Calculated properties

- bare W(110) versus amorphous Si3N4 with 4.3 NH2 and 4.3 NH per nm², initial uptake of tetrakis(dimethylamido)molybdenum after the inhibitor acetic acid (100 Pa; a layer with a one-molecule gap in each cell wherever it stays), precursor at 10 Pa: transition-state theory on r2SCAN+rVV10 (no better than guessing on published processes) (remark: this method missed its lab check on sticking probabilities; first steps on ideal surfaces, not a film's selectivity; one patch of a glass that a learned potential made; the reference surface relaxed to a lower form; the slab has a lower form; this approach missed its lab check on selectivity; uptake on Si3N4 may be too low; uptake on W(110) is rough) log10 of the uptake rate ratio of W(110) to Si3N4 at 150 °C -11.4, log10 of the uptake rate ratio of W(110) to Si3N4 at 250 °C -9.4, log10 of the uptake rate ratio of W(110) to Si3N4 at 350 °C -8.1